Task: estimate the r2SCAN+rVV10 on rescaled r2SCAN geometries result for the bound S–vacancy pair, with the vacancy on the Ti site, in AlTiN₂ in I4₁/amd (S neighboring 2 N, after a single Al hop from its own site to one normally held by Ti) (remark: not checked against measurements; the small cell strains the interstitial, raising its energy; the lone vacancy reconstructs, with one Al atom moved from its own site to a site of Ti).
Answer: ZPE-uncorrected E_bind(S_i–vacancy) with attraction taken as positive 1.49 eV and vacancy trap binding energy for the sulfur interstitial (attraction positive, r2SCAN ZPVE included) 1.49 eV

Task: estimate the RPBE on rescaled r2SCAN geometries result for the bound S–vacancy pair, with the vacancy on the Si site, in TiSi₂ (titanium disilicide) in Cmcm (lowest-energy Si site, S coordinated by 8 Si and 4 Ti) (remark: not checked against measurements; includes the vacancy's move to another kind of site).
Answer: ZPE-uncorrected E_bind(S_i–vacancy) with attraction taken as positive 4.30 eV and vacancy trap binding energy for the sulfur interstitial (attraction positive, r2SCAN ZPVE included) 4.33 eV